{"compound": "Ag3Li", "space_group": "I4/mmm", "system": "(100) surface plane, d_slab = 4.0 Å", "method": "PET-OMAD-S (machine-learned potential)", "surface energy [J/m²]": 1.0}
{"compound": "NbScSi2", "space_group": "Pmc21", "system": "(010) surface plane, d_slab = 15.6 Å", "method": "DFT (LDA)", "remark": "doubtful: it includes the strain energy of another functional's geometry", "surface energy [J/m²]": 2.4}
{"compound": "Zn2Mg3O5", "space_group": "I4/mmm", "system": "(110) surface plane, d_slab = 6.4 Å", "method": "rigid-ion Morse (force field)", "surface energy [J/m²]": 1.1}
{"compound": "MoSi", "space_group": "P213", "system": "(001) surface plane, d_slab = 9.8 Å", "method": "DFT-PBE", "surface energy [J/m²]": 2.2}
{"compound": "α-cristobalite silica", "space_group": "P41212", "system": "(001) surface plane, d_slab = 5.3 Å", "experimental value": "SiO2 (amorphous): mean surface energy 0.259 J/m² (296 K, surface in air, HF solution calorimetry)", "method": "DFT-PBEsol", "surface energy [J/m²]": 2.3}
{"compound": "B27 titanium monosilicide", "system": "(001) surface plane, d_slab = 5.0 Å", "method": "DFT-PBE", "surface energy [J/m²]": 2.4}
{"compound": "V2Hf2CN3", "space_group": "C2/m", "system": "(010) surface plane, d_slab = 6.1 Å", "method": "DFT-r2SCAN", "remark": "doubtful: it includes the strain energy of another functional's geometry", "surface energy [J/m²]": 2.8}
{"compound": "C54 titanium digermanide", "system": "(100) surface plane, d_slab = 5.0 Å", "method": "PBE+rVV10L", "remark": "doubtful: it includes the strain energy of another functional's geometry", "surface energy [J/m²]": 1.7}
{"compound": "SnSiO4", "space_group": "Cmmm", "system": "(010) surface plane, d_slab = 6.4 Å", "method": "DFT-PBE", "remark": "doubtful: it includes the strain energy of another functional's geometry", "surface energy [J/m²]": 0.9}
{"compound": "VTaH", "space_group": "Cm", "system": "(010) surface plane, d_slab = 4.8 Å", "method": "PET-OMAD-S (machine-learned potential)", "surface energy [J/m²]": 2.5}
{"compound": "tantala (Ta2O5)", "space_group": "Cmmm", "system": "(100) surface plane, d_slab = 7.7 Å", "method": "DFT-r2SCAN", "surface energy [J/m²]": 0.8}
{"compound": "NbVO4", "space_group": "Imm2", "system": "(100) surface plane, d_slab = 8.0 Å", "method": "MACE-MPA-0 (machine-learned potential)", "surface energy [J/m²]": 0.5}